Computed values

According to GGA-PBEsol, HfMoW2Si4 (Pmmm) has a formation energy from the elements of -0.09 eV atom⁻¹.
At the r2SCAN+D3(BJ) level, trigonal C6H10O3 (No. 145) (at a pressure of 4 GPa) shows a volume strain εV of -16.24 %.